DFT results

Crystal, Space group, Case, Functional, Remark, Result
cubic La₂O₃, -, "Pb on the La site (Pb_La), on the 8a site with 6 O neighbours at a mean 2.45 Å", DD-RSH-CAM, -, "distance from the Pb atom to its nearest neighbour, O (charge +1) 2.22 Å; displacement of the Pb atom from the lattice site (charge +1) 0.01 Å; distance from the Pb atom to its nearest neighbour, O (charge -1) 2.56 Å; displacement of the Pb atom from the lattice site (charge -1) 0.03 Å; distance from the Pb atom to its nearest neighbour, O (charge -2) 2.54 Å; displacement of the Pb atom from the lattice site (charge -2) 0.44 Å"
alpha-TeO2, P41212, Pb on Te's site, hybrid DFT (HSE06), this charge state isn't settled, "distance from the Pb atom to its nearest neighbour, O (charge +4) 2.14 Å; displacement of the Pb atom from the lattice site (charge +4) 1.28 Å; distance from the Pb atom to its nearest neighbour, O (charge +3) 2.19 Å; displacement of the Pb atom from the lattice site (charge +3) 1.07 Å; distance from the Pb atom to its nearest neighbour, O (charge 0) 2.04 Å; displacement of the Pb atom from the lattice site (charge 0) 0.08 Å"